Simulation summary

Al₄MoTi (space group P2/c) | r²SCAN+rVV10 | DOS within ~0.4 eV of E_F: 0.589 states/eV per atom
Mo₃S₈Ta (space group Imm2), uniaxially strained by +1% along [001] | vdW-DF (remark: doubtful) | DOS within ~0.4 eV of E_F: 0.239 states/eV per atom